DFT results

compound & space group & case & method & lowest optical phonon frequency at Γ (imaginary shown as negative) [cm-1] \\
\hline
rhombohedral GeSe & - & - & PBE & 100.2 \\
orthorhombic Zn4SSe2Te & No. 38 & - & LDA & 46.67 \\
tetragonal K2InGaSe4 & No. 121 & - & MACE-MPA-0 (machine-learned potential) & 35.71 \\
Al2SeS & - & freestanding sheet, biaxially strained in plane by +1% & PBE & 73.14 \\